{"compound": "YSeF", "space_group": "P-6m2", "method": "DFT-r2SCAN", "conduction-band density-of-states effective mass [m_e]": 0.34, "conduction-band effective DOS at room temperature [cm^-3]": 4.9e+18, "energy distance from the lowest conduction band to the next [eV]": 2.48, "hole effective mass mp* [m_e]": 1.4, "hole DOS effective mass [m_e]": 2.3, "valence band effective density of states Nv at room temperature [cm^-3]": 8.6e+19}
{"compound": "monoclinic PaLa2K2S6", "space_group": "C2/m", "method": "r²SCAN+rVV10", "conduction-band density-of-states effective mass [m_e]": 3.4, "conduction-band effective DOS at room temperature [cm^-3]": 1.6e+20, "energy separation to the next conduction band of the same spin [eV]": 0.00, "spin splitting between the conduction band edges [eV]": 0.08, "hole effective mass mp* [m_e]": 46, "hole DOS effective mass [m_e]": 10}
{"compound": "monoclinic K3AsF6Cl2", "space_group": "C2/m", "method": "DFT-r2SCAN", "conduction-band density-of-states effective mass [m_e]": 1.1, "conduction-band effective DOS at room temperature [cm^-3]": 2.8e+19, "energy distance from the lowest conduction band to the next [eV]": 1.88, "hole effective mass mp* [m_e]": 5.4, "hole DOS effective mass [m_e]": 6.2, "valence band effective density of states Nv at room temperature [cm^-3]": 3.9e+20}
{"compound": "triclinic C9H11Cl3N2O3", "space_group": "P-1", "method": "r²SCAN+rVV10", "conduction-band density-of-states effective mass [m_e]": 9.7, "conduction-band effective DOS at room temperature [cm^-3]": 7.5e+20, "energy distance from the lowest conduction band to the next [eV]": 0.05, "hole effective mass mp* [m_e]": 9.8, "hole DOS effective mass [m_e]": 6.8, "valence band effective density of states Nv at room temperature [cm^-3]": 4.5e+20}